Calculated properties

Crystal  Case  Functional  Remark  E<sub>B</sub>(Mo 3d5/2) (E<sub>F</sub> = 0, calibrated to one experimental line) [eV]  XPS chemical shift of Mo 3d5/2 from the substrate component [eV]
clean Mo(110) surface  surface Mo atom (bonded to 10 Mo, and to Mg of the adsorbate; 0.1 Å below the adsorbate-free surface's top heavy atom) beside intact adsorbed MgCp2, coverage 0.89 per nm²  RPBE ΔSCF on r2SCAN+rVV10 geometries  its lab check passed, but had no case like this; partly dissociated, with a bond stretched by over 18%  227.45  -0.45